DFT results

Formula	Space group	Theory	Remark	Result
Sc2In3Ga3N8	P3m1	HSE	-	lowest optical phonon at the zone centre (negative if imaginary) 44.54 cm⁻¹
Ba2Ga4Te5Se3	Pm	GGA-PBEsol	doubtful	static permittivity 12